DFT results

| Compound | Space group | Theory | Result |
|---|---|---|---|
| CsCl-type AgY | - | r²SCAN | bare conduction-electron plasma energy Ep 5.09 eV; lowest plasmon energy 11.38 eV; plasmonic quality factor −ε1/ε2 at 633 nm 0.59; solar absorptance of an opaque sample 38 %; luminous transmittance T_lum for a 10 nm thin film 54 %; average interband contribution to Im(ε) in the 800–2500 nm range 28 |
| tetragonal Al4AuCu | P4/mmm, tetragonal | r²SCAN | bare conduction-electron plasma energy Ep 7.02 eV; minimum unscreened plasma energy over polarizations 6.27 eV; lowest plasmon energy 16.17 eV; plasmonic quality factor −ε1/ε2 at 633 nm 0.21; solar absorptance of an opaque sample 32 %; luminous transmittance T_lum for a 10 nm thin film 46 % |
| orthorhombic SnAg3Mg | Cmcm, orthorhombic | r²SCAN | bare conduction-electron plasma energy Ep 6.15 eV; minimum unscreened plasma energy over polarizations 5.79 eV; lowest plasmon energy 9.67 eV; plasmonic quality factor −ε1/ε2 at 633 nm 0.69; solar absorptance of an opaque sample 28 %; luminous transmittance T_lum for a 10 nm thin film 24 % |
| tetragonal AlGa2Ir3 | P4/mmm, tetragonal | r²SCAN | bare conduction-electron plasma energy Ep 4.43 eV; minimum unscreened plasma energy over polarizations 4.34 eV; lowest plasmon energy 20.02 eV; solar absorptance of an opaque sample 48 %; luminous transmittance T_lum for a 10 nm thin film 30 %; width of the hyperbolic region 0.00 eV |
| rhombohedral Zn6Nb7 | R-3m, rhombohedral | r²SCAN | bare conduction-electron plasma energy Ep 2.20 eV; minimum unscreened plasma energy over polarizations 1.87 eV; lowest plasmon energy 17.74 eV; solar absorptance of an opaque sample 38 %; luminous transmittance T_lum for a 10 nm thin film 17 %; width of the hyperbolic region 0.00 eV |
| tetragonal Ga4Au3PtCa2 | P-4m2, tetragonal | r²SCAN | bare conduction-electron plasma energy Ep 5.25 eV; minimum unscreened plasma energy over polarizations 2.49 eV; lowest plasmon energy 11.59 eV; plasmonic quality factor −ε1/ε2 at 633 nm 0.97; solar absorptance of an opaque sample 28 %; luminous transmittance T_lum for a 10 nm thin film 31 % |
| orthorhombic Zn3PdHf2 | Fmmm, orthorhombic | r²SCAN | bare conduction-electron plasma energy Ep 4.56 eV; minimum unscreened plasma energy over polarizations 3.26 eV; lowest plasmon energy 15.07 eV; plasmonic quality factor −ε1/ε2 at 633 nm 0.20; solar absorptance of an opaque sample 41 %; luminous transmittance T_lum for a 10 nm thin film 26 % |
| FeCo8 | I4/mmm | r²SCAN | bare conduction-electron plasma energy Ep 7.15 eV; minimum unscreened plasma energy over polarizations 7.05 eV; lowest plasmon energy 12.20 eV; plasmonic quality factor −ε1/ε2 at 633 nm 0.40; solar absorptance of an opaque sample 30 %; luminous transmittance T_lum for a 10 nm thin film 21 % |
| tetragonal Ir6TaHf | P4/mmm, tetragonal | r²SCAN | bare conduction-electron plasma energy Ep 5.55 eV; lowest plasmon energy 14.40 eV; solar absorptance of an opaque sample 43 %; luminous transmittance T_lum for a 10 nm thin film 18 %; width of the hyperbolic region 0.00 eV; average interband contribution to Im(ε) in the 800–2500 nm range 28 |
| orthorhombic Ga3Pd4Y2 | Cmce, orthorhombic | r²SCAN | bare conduction-electron plasma energy Ep 3.55 eV; lowest plasmon energy 13.16 eV; plasmonic quality factor −ε1/ε2 at 633 nm 0.35; solar absorptance of an opaque sample 40 %; luminous transmittance T_lum for a 10 nm thin film 32 %; width of the hyperbolic region 0.00 eV |
| tetragonal AlPtTa | I4mm, tetragonal | r²SCAN | bare conduction-electron plasma energy Ep 3.66 eV; minimum unscreened plasma energy over polarizations 3.61 eV; lowest plasmon energy 19.81 eV; onset of interband transitions 0.49 eV; solar absorptance of an opaque sample 45 %; luminous transmittance T_lum for a 10 nm thin film 20 % |
| monoclinic NiNbB | C2/m, monoclinic | r²SCAN | bare conduction-electron plasma energy Ep 3.97 eV; minimum unscreened plasma energy over polarizations 3.38 eV; lowest plasmon energy 21.12 eV; solar absorptance of an opaque sample 43 %; luminous transmittance T_lum for a 10 nm thin film 22 %; width of the hyperbolic region 0.00 eV |
| orthorhombic Zn4RhSr | Pmma, orthorhombic | r²SCAN | bare conduction-electron plasma energy Ep 3.88 eV; minimum unscreened plasma energy over polarizations 2.60 eV; lowest plasmon energy 11.21 eV; plasmonic quality factor −ε1/ε2 at 633 nm 0.71; solar absorptance of an opaque sample 35 %; luminous transmittance T_lum for a 10 nm thin film 35 % |
| cubic ZrCo2Ge | Fm-3m, cubic | r²SCAN | bare conduction-electron plasma energy Ep 3.16 eV; lowest plasmon energy 16.17 eV; solar absorptance of an opaque sample 54 %; luminous transmittance T_lum for a 10 nm thin film 15 %; average interband contribution to Im(ε) in the 800–2500 nm range 8.0 |
| ZrTiRu | Imma | r²SCAN | bare conduction-electron plasma energy Ep 3.09 eV; minimum unscreened plasma energy over polarizations 2.75 eV; lowest plasmon energy 9.29 eV; solar absorptance of an opaque sample 39 %; luminous transmittance T_lum for a 10 nm thin film 17 %; width of the hyperbolic region 0.00 eV |
| orthorhombic Zn2Cu9Ba3 | Immm, orthorhombic | r²SCAN | bare conduction-electron plasma energy Ep 3.61 eV; minimum unscreened plasma energy over polarizations 2.34 eV; lowest plasmon energy 9.31 eV; plasmonic quality factor −ε1/ε2 at 633 nm 0.79; solar absorptance of an opaque sample 36 %; luminous transmittance T_lum for a 10 nm thin film 38 % |
| tetragonal CoLi4H6 | P4/mnc, tetragonal | r²SCAN | bare conduction-electron plasma energy Ep 2.82 eV; lowest plasmon energy 2.06 eV; above-plasmon transparency window width 0.84 eV; plasmonic quality factor −ε1/ε2 at 633 nm 0.36; solar absorptance of an opaque sample 61 %; luminous transmittance T_lum for a 10 nm thin film 93 % |
| tetragonal Al4In3MgBa2 | P-4m2, tetragonal | r²SCAN | bare conduction-electron plasma energy Ep 3.38 eV; minimum unscreened plasma energy over polarizations 1.53 eV; lowest plasmon energy 11.15 eV; solar absorptance of an opaque sample 41 %; luminous transmittance T_lum for a 10 nm thin film 16 %; width of the hyperbolic region 0.06 eV |
| hexagonal ZnTi6Se2 | P-62m, hexagonal | r²SCAN | bare conduction-electron plasma energy Ep 1.81 eV; minimum unscreened plasma energy over polarizations 1.64 eV; lowest plasmon energy 11.28 eV; plasmonic quality factor −ε1/ε2 at 633 nm 0.23; solar absorptance of an opaque sample 41 %; luminous transmittance T_lum for a 10 nm thin film 23 % |
| Zr2NbRu5Si2 | P4/mbm | r²SCAN | bare conduction-electron plasma energy Ep 2.67 eV; minimum unscreened plasma energy over polarizations 0.76 eV; lowest plasmon energy 21.04 eV; solar absorptance of an opaque sample 46 %; luminous transmittance T_lum for a 10 nm thin film 14 %; width of the hyperbolic region 0.18 eV |
| rhombohedral GeAs3 | R-3m, rhombohedral | r²SCAN+rVV10 | bare conduction-electron plasma energy Ep 4.58 eV; minimum unscreened plasma energy over polarizations 4.43 eV; lowest plasmon energy 18.46 eV; solar absorptance of an opaque sample 49 %; luminous transmittance T_lum for a 10 nm thin film 23 %; width of the hyperbolic region 0.00 eV |
| tetragonal MnTiSc2Si2 | P-4m2, tetragonal | r²SCAN | bare conduction-electron plasma energy Ep 2.47 eV; minimum unscreened plasma energy over polarizations 1.32 eV; lowest plasmon energy 16.35 eV; solar absorptance of an opaque sample 49 %; luminous transmittance T_lum for a 10 nm thin film 27 %; width of the hyperbolic region 0.00 eV |
| monoclinic AlGaZn | C2/m, monoclinic | r²SCAN | bare conduction-electron plasma energy Ep 9.61 eV; minimum unscreened plasma energy over polarizations 8.75 eV; lowest plasmon energy 14.21 eV; plasmonic quality factor −ε1/ε2 at 633 nm 1.1; solar absorptance of an opaque sample 16 %; luminous transmittance T_lum for a 10 nm thin film 8 % |
| tetragonal Ir3V2Mg | P4/mmm, tetragonal | r²SCAN | bare conduction-electron plasma energy Ep 5.10 eV; minimum unscreened plasma energy over polarizations 3.69 eV; lowest plasmon energy 13.75 eV; solar absorptance of an opaque sample 37 %; luminous transmittance T_lum for a 10 nm thin film 15 %; width of the hyperbolic region 0.00 eV |